- slab model of the orthorhombic Pca21 ZrO2 (100) surface (free-standing, 6 cation layers), polar axis c, 1×2 cell, bare, doped with 1 Nb for Zr and 1 N for O per 51 Å² cell, dopants in the second cation layer: r2SCAN on r2SCAN+rVV10 geometries (remark: not checked against measurements) solution energy (taking up monoclinic NbON and giving off monoclinic ZrO2) 0.334 eV per Nb, change on doping in the vacuum-level step (face near the dopants minus far face) -0.15 eV
- M-phase (P21/c) HfO2 (001) film with 6 layers of metal ions and vacuum on both sides, 2×1 cell, bare, doped with 1 Nb for Hf and 1 N for O per 53 Å² cell, dopants in the middle layers: PBEsol on r2SCAN+rVV10 geometries (remark: not checked against measurements) solution energy (taking up monoclinic NbON and giving off monoclinic HfO2) 0.572 eV per Nb, magnitude of the change on doping in the vacuum-level step 0.12 eV